Calculated properties

Within a mean-field microkinetic model on optB88-vdW//rev-vdW-DF2 (worse than guessing on published processes), MoOCl4-then-SiH3CH3 thermal ALD of MoSi2 on Mo/Si-terminated tetragonal MoSi2 (110) (doses: 10 Pa for 2 s then 100 Pa for 10 s, with 5 s purges) (remark: this model missed its lab check; some by-products' volatility is assumed; a dose's limit may be the assumed depth at some temperatures) is found to have a highest temperature of the ALD window, scanned from 50 to 400 °C of 400 °C. Within a mean-field microkinetic model on optB88-vdW//rev-vdW-DF2 (worse than guessing on published processes), thermal ALD of Cu on Cu(111) from Cu(P(CH3)3)(acac), then (CH3)3CNH2 (doses: 10 Pa for 2 s then 100 Pa for 10 s, with 5 s purges, acac: acetylacetonate) (remark: this model missed its lab check; the model has no sink for the precursor's carbon, so any that stays limits growth; no sign that the precursor is stable; near this end, growth that counts as self-limited may still rise with the dose) is found to have a highest temperature of the ALD window, scanned from 50 to 400 °C of 175 °C.